At the hybrid DFT (HSE06) level, Zr2InZn6 (P6/mmm) shows a density of states within about 0.2 eV of the Fermi energy of 0.313 states/eV per atom.
According to OFR2, ZrSeTe (P-3m1) has a density of states within about 0.2 eV of the Fermi energy of 0.167 states/eV per atom.
At the AM05 level, alpha-VIr (Cmmm) (+2.4% [010] uniaxial strain) shows a density of states within about 0.2 eV of the Fermi energy of 0.735 states/eV per atom and an average Fermi velocity of 2.472 10⁵ m/s.
According to DFT (r2SCAN), Ru2AlSi (Fm-3m) (under uniaxial strain of +1% in the [110] direction, other dimensions fixed) has a density of states within about 0.2 eV of the Fermi energy of 0.395 states/eV per atom, an average Fermi velocity of 6.591 10⁵ m/s, a total energy per atom referenced to zero strain of 1.691 meV per atom and an axial stress under uniaxial loading (tensile positive) of 4.215 GPa.
At the DFT (PBEsol) level, CuSb2 (Pnnm) shows a density of states within about 0.2 eV of the Fermi energy of 0.461 states/eV per atom.
At the DFT (LDA) level, MgNbI4 (R-3m) (in the unit cell of MgVI4) shows a density of states within about 0.2 eV of the Fermi energy of 0.639 states/eV per atom.
At the DFT (r2SCAN) level, SbSO (I4/mmm) (+1% uniaxial strain along [110]) shows a density of states within about 0.2 eV of the Fermi energy of 0.069 states/eV per atom, a total energy per atom referenced to zero strain of 1.048 meV per atom and an axial stress under uniaxial loading (tensile positive) of 1.913 GPa.
At the AM05 level, Ni2AuIn (P4/mmm) (in the unit cell of Pd2AuIn) shows a density of states within about 0.2 eV of the Fermi energy of 0.485 states/eV per atom and a maximum spin magnetic moment on a single atom of 0.000 μB.